Co(0001) (clean surface), surface Co atom (bonded to 9 Co, and to Ru of the adsorbate; 0.1 Å below the adsorbate-free surface's top heavy atom) beside the adsorbed product of the step Ru(dmbd)(CO)3 → Ru(dmbd)(CO)2* + CO* (dmbd = 2,3-dimethylbutadiene), coverage 1.19 per nm² by r²SCAN ΔSCF on r²SCAN+rVV10 geometries (remark: its lab check passed, but had no case like this; the product may have lower forms; about the mean of a spin-split line) -> core-level Co 2p3/2 binding-energy shift (relative to the substrate's own line) 0.03 eV, initial-state part of the Co 2p3/2 shift (relative to the substrate's own line) 0.05 eV, final-state (screening) part of the Co 2p3/2 shift (relative to the substrate's own line) -0.02 eV